First-principles data

Calculations on the fragmentation Ta(NH)F5(a) → TaF5(a) + NH(a) on (10-11)-oriented ε-TaN with nitrogen termination with optB88-vdW//rev-vdW-DF2 (remark: the same calculation in rev-vdW-DF2 missed its lab check; the barrier may be far too high, as the path may not begin at the reactant's lowest pose) yield a reaction barrier measured from the adsorbed reactant of 0.67 eV.

With r²SCAN, we obtain for a free-standing 0.76 nm thick (110) film of Cu (Fm-3m) (6 atomic layers, with 5.5 F atoms/nm² adsorbed in an ordered layer on the top face) an electronic density of states D(EF) per atom of the conducting material of 0.346 states/(eV atom).

With LAK on r2SCAN geometries, we obtain for the nearest metal to an H on metal at interstitial H (charge -1) in a-GaZnO (Ga:Zn = 1:5) (remark: such values missed their lab check; a learned potential made the glass; some sites include a lasting rearrangement of the glass; most sites probably have a lower form) an average absolute value of e²qQ/h (C_Q) for ⁶⁷Zn at 7 such sites occupied by zinc of 20.7 MHz, a smallest magnitude of C_Q = e²qQ/h for ⁶⁷Zn among 7 sites where the species is Zn of 10.1 MHz, an unsigned ⁶⁷Zn QCC (C_Q), max. over 7 Zn sites of 34.2 MHz and a standard deviation (1σ) of the magnitude of the ⁶⁷Zn quadrupolar coupling constant C_Q over 7 Zn sites of 7.5 MHz.

Calculations on the etch step *Hf + *OH + HI(g) → *Hf-I + H2O(g) (HI turning OH into H2O) on monoclinic HfO2(-111) hydroxylated with 2.3 terminal OH, 2.3 bridging OH and 2.3 H2O per nm² (surface area of 1.31 nm² per cell) with RPBE//r2SCAN+rVV10 (remark: not checked against measurements; no saddle was found) yield an overall activation energy with desorption included, taken as the largest climb from any state to a later one of 0.36 eV.

Calculations on germanium at the nitrogen position in hexagonal GaN (charge 0, spin 1/2, about C1 symmetry, nucleus: Ga with 3 N at 1.91 to 1.93 Å and 1 Ge at 2.33 Å, 2.33 Å from the atom with the most spin) with PBEsol on HSE06 geometries (remark: the isotropic part lacks core polarization) yield a gallium-69 contact hyperfine constant of 197 MHz and a dipolar hyperfine coupling T(⁶⁹Ga) (A∥ = A_iso + 2T) of 55.6 MHz.

With optB88-vdW//rev-vdW-DF2, we obtain for Co(CH3C(O)CHC(CH2)O)(acac)* → Co(acac)* + CH3C(O)CHC(CH2)O* on the Co/Si-terminated CoSi(100) surface (acac: acetylacetonate) (remark: the same calculation in rev-vdW-DF2 missed its lab check; DFT didn't follow the whole path) a reaction barrier measured from the adsorbed reactant of 1.04 eV.

With optB88-vdW on rev-vdW-DF2 geometries, we obtain for an ordered monolayer of the phosphonic acid C12H24F3O3P (R-PO(OH)2 → RPO3H* + H*, R = 12,12,12-trifluorododecyl, H* on a surface anion) on clean Cu2O(111) surface (remark: this kind of calculation missed its lab check; a non-stoichiometric surface may be more stable; at one density or more, includes a rearrangement of the surface; at one density or more, a proton has passed between the heads, so the equation gives their average form) a most favorable packing density by energy per molecule (2.15 or 3.23) of 3.23 molecules/nm².

Calculations on the gas-phase ion-pair formation e⁻ + GaBr3(py) → GaBr2(py)⁺ + Br⁻ + e⁻ (py: pyridine) with B2GP-PLYP-D3(BJ)//ωB97X-D3(BJ) (remark: not checked against measurements) yield a thermochemical onset at 0 K of 6.54 eV.

Calculations on N on S's site in free-standing monolayer 2H-WS2 with rev-vdW-DF2 (remark: a lower bound, as the guest's own compounds aren't counted; not checked against measurements) yield an E_form of the neutral defect, W-rich, N reference: N2 gas of 0.38 eV and an E_form of the neutral defect, S-rich, N reference: N2 gas of 1.62 eV.

With rev-vdW-DF2, we obtain for CF2CO adsorbed on Ir(211) (remark: this method missed its lab check on binding energies) an adsorption Gibbs free energy ΔG_ads(T, p) at T = 200 °C and p = 10 Pa, harmonic approximation of -1.93 eV, an adsorption Gibbs free energy ΔG_ads(T, p) at T = 300 °C and p = 10 Pa, harmonic approximation of -1.63 eV and an adsorption Gibbs free energy ΔG_ads(T, p) at T = 400 °C and p = 10 Pa, harmonic approximation of -1.32 eV.

With HSE06 on r2SCAN geometries, we obtain for an O atom (of a hydroxyl; neighbours Ga at 1.97 Å (which has 6 O), In at 2.21 Å (5 O), In at 2.63 Å (5 O); H at 0.992 Å; 0.99 Å from the defect) at interstitial H (charge -1; as a hydroxyl; nearest metals Ga at 2.4 Å, Ga at 2.4 Å, In at 2.5 Å, In at 2.6 Å and Ga at 3.0 Å) in a-InGaO (In:Ga = 1:5) (remark: such values missed their lab check; a learned potential made the glass; metals trap two of the electrons, and in HSE06 such forms are almost never as stable as charge +1) an oxygen-17 quadrupolar coupling C_Q of -3.92 MHz and an EFG asymmetry parameter η of 0.50.

With rev-vdW-DF2, we obtain for BC* → B* + C* on the Rh(111) surface a r(B···C) of the scissile bond in the transition structure of 2.11 Å, a magnitude of the TS imaginary frequency with the slab atoms held fixed of 346 cm^-1, a net charge on the adsorbate at the saddle point (Bader partitioning) of 0.03 e and a zero-point energy correction to the forward activation energy of -0.03 eV.

With harmonic transition-state theory on r2SCAN+rVV10//rev-vdW-DF2, we obtain for the reaction Mo(OH)Cl3* → MoOCl3* + H* on Mo(110) (remark: the same calculation in rev-vdW-DF2 missed its lab check on barriers) a log10 kf(200 °C) in s⁻¹ of 5.0, a log10 kf(300 °C) in s⁻¹ of 6.4, a log10 kf(400 °C) in s⁻¹ of 7.4 and a log10 of the reverse rate constant in s⁻¹ at 300 °C, per site at unit coverages of -2.6.

With B2GP-PLYP-D3(BJ)//ωB97X-D3(BJ), we obtain for gaseous RuBr3 (name: ruthenium tribromide) an electronic energy of the sextet state with respect to the quartet state of 0.30 eV and a doublet–quartet electronic energy gap (ED − EQ) of 0.49 eV.

Calculations on an extra O atom in amorphous Ru70Ta30 (in one cell, at the highest saddle of the easiest endless path, with nearby atoms Ta 1.96, Ta 1.97, Ru 2.12 Å away, without zero-point energy) with PBEsol on rescaled r2SCAN geometries (remark: not checked against measurements; for H in metallic glasses such barriers are mostly above the measured ones; a learned potential made the glass) yield a per-atom permeation barrier with respect to gaseous triplet O2 of -0.75 eV and a diffusion activation energy of 1.65 eV.

Calculations on Co on C's site in 4H-SiC (P63mc) (4H polytype, quasi-cubic (k) C site, charge -1, Co relaxed off the site, like an interstitial beside a vacancy, no free-carrier scattering, 1e20 defects/cm³) with r2SCAN + T-matrix and Boltzmann transport (remark: this method missed its lab check on dopants that give free carriers) yield an average phonon-defect relaxation rate 1/τ at 2 THz, mass mismatch only of 0.22 ns⁻¹, an average phonon-defect relaxation rate 1/τ at 3 THz, mass mismatch only of 1.3 ns⁻¹, an average phonon-defect relaxation rate 1/τ at 4 THz, mass mismatch only of 5.6 ns⁻¹, an average phonon-defect relaxation rate 1/τ at 6 THz, mass mismatch only of 77 ns⁻¹, an average phonon-defect relaxation rate 1/τ at 8 THz, mass mismatch only of 130 ns⁻¹ and an average phonon-defect relaxation rate 1/τ at 12 THz, mass mismatch only of 53 ns⁻¹.

With r²SCAN, we obtain for the (410)[001] symmetric tilt CSL boundary (Σ = 17) in B1-phase ZrN (remark: not checked against measurements) a grain boundary energy of 2.246 J/m² and a BFV (boundary free volume per unit area) of 1.19 Å.

Calculations on H_i migration in Co (Fm-3m, No. 225) (ferromagnetic, tunneling neglected, p(H2) = 1 bar, assuming a dilute solution and no compound formation) with RPBE + harmonic transition-state theory (remark: this method missed its lab check on activation energies) yield a log10 permeability in atoms/(m·s) at 100 °C of 9.0, a log10 permeability in atoms/(m·s) at 400 °C of 13.6 and a log10 permeability in atoms/(m·s) at 800 °C of 15.8.

With rev-vdW-DF2//r2SCAN+rVV10, we obtain for the etch step (*Ge)2(*SiBr)GeBr → (*Ge)2GeBr2 + *Si (Br moving from its neighbour; once the site has reacted with 1 Br2) on bare Si0.5Ge0.5(100), with buckled dimers (p(2×2)) (surface area of 1.22 nm² per cell) (remark: r2SCAN+rVV10 missed its lab check on barriers; a higher saddle may lie on the way; one random arrangement of the alloy; other bonds change too; the saddle covers only a later part of the step) a forward activation energy of 0.41 eV.

With r²SCAN, we obtain for an extra Pb atom in amorphous SiO2 (charge +2, mean over cells' lowest sites) (remark: a learned potential made the glass) a net Bader charge of Pb of 1.58 e and a net spin magnetization of 0 μ_B.

Calculations on antisite nitrogen on the aluminum sublattice in wurtzite AlN (P6_3mc, No. 186) (μ_tot(q = 0) = 0 μB, μ_tot(q = -1) = 1 μB, q = -1 in a metastable atomic configuration) with HSE06 yield a configuration coordinate displacement ΔQ for the 0/-1 transition of 3.52 amu^½ Å and a max. atomic displacement, 0/-1 of 0.57 Å.

With B2GP-PLYP-D3(BJ)//ωB97X-D3(BJ), we obtain for gaseous Mo(PH3) (name: (phosphine)molybdenum) (remark: not checked against measurements; a species has a lower, rearranged form; the ion is at best metastable) an adiabatic EA of 0.28 eV.

With r2SCAN ΔSCF, we obtain for Al on Hf's site next to a vacancy of O in HfZrO4 (Pc) (polar orthorhombic phase, Hf and Zr in alternate (001) planes, charge -1, on the O site with 2 Hf at 2.13 to 2.25 Å and 2 Zr at 2.13 to 2.26 Å, atom: O with 1 Al at 1.93 Å, 2 Zr at 2.06 to 2.26 Å and 1 Hf at 2.57 Å, 1.9 Å from the defect) (remark: such values missed their lab check) an oxygen 1s core-electron binding energy minus its value at the same site in the defect-free lattice of -0.52 eV, a ΔEB(O 1s) relative to the perfect-crystal O site average of -0.30 eV, an O 1s initial-state CLS vs. the equivalent site in defect-free bulk of -0.49 eV and a final-state relaxation contribution to the O 1s BE shift from the perfect-lattice value at the same site of -0.03 eV.

Calculations on amorphous Ir80P20 (melt-quenched) with PBEsol (remark: a learned potential made the glass) yield a density (ρ) of 18.2 g/cm^3.

Calculations on one Ni atom on free-standing monolayer h-BN with a four-atom hole (one N and its three neighbours) whose 6 rim atoms are replaced by O (where it lands, in a periodic sheet of 68 atoms) with r2SCAN+rVV10 yield a HOMO energy relative to the vacuum level on the atom's side of -3.24 eV and a LUMO level, with the atom-side vacuum level as zero of -1.76 eV.

With HSE06 on r2SCAN+rVV10 geometries, we obtain for Mg+Ti co-substituted Al0.67Sc0.33N in the zinc blende structure (cation site fractions: Mg 8.33%, Ti 8.33%) (zero pressure, one Al24Sc16Ti4Mg4N48 SQS) (remark: this method missed its lab check) a theoretical bandgap energy (counting any defect levels) of 3.13 eV.

Calculations on the MoSi2(10-11) surface reaction SiCl2OH* → SiClOH* + Cl* (hexagonal crystal structure, Si-terminated slab) with harmonic transition-state theory on RPBE//rev-vdW-DF2 yield a log10 kf(200 °C) in s⁻¹ of 8.2, a log10 kf(300 °C) in s⁻¹ of 9.0, a log10 kf(400 °C) in s⁻¹ of 9.6 and a log10 of the reverse rate constant in s⁻¹ at 300 °C, per site at unit coverages of 7.5.

With ωB97M-V//r2SCAN+rVV10, we obtain for the reaction Ga* + F* + SiI4(g) → GaI* + SiFI3(g) at a top Ga atom (originally bonded to 3 F and 2 O) on fluorinated β-Ga2O3(010) with 11.6×10¹⁴ F/cm² (surface area of 1.37 nm² per cell) (remark: not checked against measurements; the surface is metastable, as it has a lower form) a ligand uptake energy (negative = exothermic) of -1.29 eV.

With DD-PBE0 on HSE06 geometries, we obtain for zinc at the silicon position in β-Si3N4 (P6_3/m, No. 176) (charge 0, spin 1, about Cs symmetry, nucleus: Si with 4 N at 1.72 to 1.75 Å, 1.75 Å from the atom with the most spin, mean of 2 alike) a Voronoi spin population of the atom of 0.003 electrons.

Calculations on the gas-phase addition of H2O to Nb((CH3)3CN)(N(CH3)2)3 to give Nb((CH3)3CNH)(N(CH3)2)3(OH) (with H2O as the second reactant) with r2SCAN-D4//ωB97X-D3(BJ) (remark: not checked against measurements) yield a ΔH‡(298 K) relative to separated reactants on the singlet surface of 9.8 kJ mol⁻¹.

Calculations on the gas-phase ion-pair formation e⁻ + 1,4-C6H4(NH2)2 → C6H6N⁺ (SMILES Nc1cc[c]cc1) + NH2⁻ + e⁻ (parent molecule: 1,4-diaminobenzene) with PBE0-D3(BJ)//ωB97X-D3(BJ) (remark: not checked against measurements) yield a thermochemical onset at 0 K of 11.33 eV.

Calculations on a Si atom (bonded to 4 N at 1.65 to 1.88 Å; 1.6 Å from the defect's centre; 1.5 Å into the amorphous Si3N4 from the interface) at an N dangling bond (backed by two Si) (charge -1; 0.8 Å into the amorphous Si3N4 from the interface) in a stack of Si3N4 layer on the (111) surface of silicon with HSE06 ΔSCF (remark: atoms' shifts narrowly missed their lab check; one small model of the interface; the frozen core made Si's shifts 12% too large in test molecules; includes this model's interface dipole) yield a ΔBE(Si 2p) vs. the interior mean of defect-free Si of 1.65 eV.